With r2SCAN+U, we obtain for orthorhombic NiNaKO3 (space group No. 63) a volume of 13.1 Å^3/atom.